DFT results

the reaction CH2NC(CH3)NC* → CHNC(CH3)NC* + H* on Ru(10-15) / r²SCAN+rVV10//rev-vdW-DF2 (remark: not checked against measurements) / ΔE_rxn (species adsorbed separately): -0.29 eV
dissociation of adsorbed BH₂OC(CH₃)(CHC(CH₃)(O)) into adsorbed BHOC(CH₃)(CHC(CH₃)(O)) and an adsorbed H atom on the (111) surface of Mo / r²SCAN+rVV10//rev-vdW-DF2 (remark: not checked against measurements) / ΔE_rxn (species adsorbed separately): -0.50 eV